[PBEsol + Boltzmann transport] MnP-type NiSi(010) with one surface Ni vacancy per cell, cell cross-section parallel to the surface: 114 Å² (remark: the same calculation in r2SCAN missed its lab check on pure metals): drift-momentum loss fraction 1 − p on electron scattering (specular = 0) = 0.571, (ρ_film − ρ0)·t/2 for a thick film with two identical surfaces, averaged over current directions = 12.42 μΩ cm nm, (ρ − ρ_bulk)·d per surface of a thick film, current parallel to [100] = 9.02 μΩ cm nm, (ρ − ρ_bulk)·d per surface of a thick film, current parallel to [001] = 15.80 μΩ cm nm, effective diffuse-scattering area per defect = 20.2 Å², defect-induced increase in the resistivity-thickness product, scaled to a defect density of 1 nm⁻² = 4.40 μΩ cm nm
[PBEsol + Boltzmann transport] fcc Cu(100) with 7.8 nm⁻² of Ti, randomly deposited and then annealed, averaged over 2 independent structures, in-plane cell area 102 Å² (remark: the same calculation in r2SCAN missed its lab check; the added atoms have clustered): drift-momentum loss fraction 1 − p on electron scattering (specular = 0) = 0.987, excess resistivity × film thickness per surface, thick-film limit = 11.32 μΩ cm nm
[r2SCAN + Boltzmann transport] CsCl-type NiAl(110) with one Ti adatom per surface cell, cell cross-section parallel to the surface: 93 Å² (remark: this method missed its lab check on pure metals): drift-momentum loss fraction 1 − p on electron scattering (specular = 0) = 0.552, (ρ_film − ρ0)·t/2 for a thick film with two identical surfaces, averaged over current directions = 7.64 μΩ cm nm, (ρ − ρ_bulk)·d per surface of a thick film, current parallel to [001] = 6.02 μΩ cm nm, (ρ − ρ_bulk)·d per surface of a thick film, current parallel to [1-10] = 9.26 μΩ cm nm, effective diffuse-scattering area per defect = 32.2 Å², defect-induced increase in the resistivity-thickness product, scaled to a defect density of 1 nm⁻² = 4.46 μΩ cm nm
[LAK + Boltzmann transport] fcc Rh(100) with 7.8 O atoms per nm², deposited at random and annealed, mean of 2 samples, 116 Å² surface cell (remark: the same calculation in r2SCAN missed its lab check): drift-momentum loss fraction 1 − p on electron scattering (specular = 0) = 0.950, excess resistivity × film thickness per surface, thick-film limit = 6.27 μΩ cm nm
[PBEsol + Boltzmann transport] Pmmn Cu3Al(100) with one adsorbed Cl atom per cell, 92 Å² surface cell, with the a axis shorter than b (remark: the same calculation in r2SCAN missed its lab check on pure metals): drift-momentum loss fraction 1 − p on electron scattering (specular = 0) = 0.325, (ρ_film − ρ0)·t/2 for a thick film with two identical surfaces, averaged over current directions = 5.24 μΩ cm nm, (ρ − ρ_bulk)·d per surface of a thick film, current parallel to [001] = 4.38 μΩ cm nm, (ρ − ρ_bulk)·d per surface of a thick film, current parallel to [010] = 6.11 μΩ cm nm, effective diffuse-scattering area per defect = 20.7 Å², defect-induced increase in the resistivity-thickness product, scaled to a defect density of 1 nm⁻² = 3.34 μΩ cm nm
[PBEsol + Boltzmann transport] CsCl-type RuAl(110) with 4.0 Cl atoms per nm², deposited at random and annealed, mean of 2 samples, 101 Å² surface cell (remark: the same calculation in r2SCAN missed its lab check on pure metals): drift-momentum loss fraction 1 − p on electron scattering (specular = 0) = 0.591, (ρ_film − ρ0)·t/2 for a thick film with two identical surfaces, averaged over current directions = 6.42 μΩ cm nm, (ρ − ρ_bulk)·d per surface of a thick film, current parallel to [001] = 3.34 μΩ cm nm, (ρ − ρ_bulk)·d per surface of a thick film, current parallel to [1-10] = 9.50 μΩ cm nm
[PBEsol + Boltzmann transport] fcc Ir(111) with 0.75 ML of Ir adatoms on random lattice sites, averaged over 2 independent structures, in-plane cell area 102 Å² (remark: the same calculation in r2SCAN missed its lab check): drift-momentum loss fraction 1 − p on electron scattering (specular = 0) = 0.833, excess resistivity × film thickness per surface, thick-film limit = 4.89 μΩ cm nm
[PBEsol + Boltzmann transport] fcc Rh(111) capped with a thin melt-quenched Ru layer, 32×10¹⁸ atoms/m² layer, arithmetic mean of 2 samples, lateral supercell area 100 Å² (remark: the same calculation in r2SCAN missed its lab check; a learned potential made the layer; so thin a layer can crystallize, which makes the result depend on the cell): drift-momentum loss fraction 1 − p on electron scattering (specular = 0) = 0.574, excess resistivity × film thickness per surface, thick-film limit = 3.00 μΩ cm nm
[LAK + Boltzmann transport] (110) surface of CsCl-type RhAl after random deposition of 6.0 N atoms per nm² and annealing, averaged over 2 independent structures, in-plane cell area 100 Å² (remark: the same calculation in r2SCAN missed its lab check on pure metals; a wider cell would probably scatter more; some of the deposited atoms didn't stay): drift-momentum loss fraction 1 − p on electron scattering (specular = 0) = 0.575, (ρ_film − ρ0)·t/2 for a thick film with two identical surfaces, averaged over current directions = 16.85 μΩ cm nm, (ρ − ρ_bulk)·d per surface of a thick film, current parallel to [001] = 20.57 μΩ cm nm, (ρ − ρ_bulk)·d per surface of a thick film, current parallel to [1-10] = 13.26 μΩ cm nm
[LAK + Boltzmann transport] fcc Al(100) roughened by a half-monolayer strip of its own atoms between two straight steps, inter-step distance around 14.1 Å, slab cross-section 80 Å² (remark: the same calculation in r2SCAN missed its lab check): drift-momentum loss fraction 1 − p on electron scattering (specular = 0) = 0.357, (ρ_film − ρ0)·t/2 for a thick film with two identical surfaces, averaged over current directions = 4.14 μΩ cm nm, thick-film resistivity increase times thickness per surface for current along [011], parallel to the steps = 3.11 μΩ cm nm, single-surface contribution to Δρ·d in a thick film with [01-1] current transverse to the steps = 5.18 μΩ cm nm
[PBEsol+SOC + Boltzmann transport] bcc W(110) roughened by 0.75 monolayer of its own atoms on random lattice sites, averaged over 2 independent structures, in-plane cell area 114 Å² (remark: the same calculation in r2SCAN missed its lab check): drift-momentum loss fraction 1 − p on electron scattering (specular = 0) = 0.658, (ρ_film − ρ0)·t/2 for a thick film with two identical surfaces, averaged over current directions = 10.37 μΩ cm nm, (ρ − ρ_bulk)·d per surface of a thick film, current parallel to [001] = 12.33 μΩ cm nm, (ρ − ρ_bulk)·d per surface of a thick film, current parallel to [1-10] = 8.40 μΩ cm nm
[PBEsol + Boltzmann transport] Al-terminated D022 Al3Nb(001) with a flat, clean surface, (1×1) slab (remark: the same calculation in r2SCAN missed its lab check on pure metals): drift-momentum loss fraction 1 − p on electron scattering (specular = 0) = 0.020, excess resistivity × film thickness per surface, thick-film limit = 2.19 μΩ cm nm, diffuse scattering fraction 1 - p before relaxation (0 for specular scattering) = 0.020, slope of film resistivity versus inverse thickness per surface, thick-film limit, if surface scattering were fully diffuse = 109.24 μΩ cm nm